Calculated properties

Crystal	System	Theory	Remark	Result
baddeleyite-type HfO2	pair made of interstitial H and interstitial H, net spin 1 μB at charge +1 and 0 μB at charge 0, in a metastable form at charge +1	HISS	one charge is never the lowest (negative U); this method missed its lab check	donor level (+/0) above E_v 2.00 eV; donor level (+/0) below E_c 4.57 eV
4H-SiC	interstitial Rh, net spin 1 μB at charge 0 and 0 μB at charge -1	HISS	this method missed its lab check	acceptor level (0/-) above E_v 2.03 eV; acceptor level (0/-) below E_c 1.65 eV